Computed values

Co1 Re1 Se4 (Cmmm) by GGA-PBEsol -> calculated band-gap energy 0.00 eV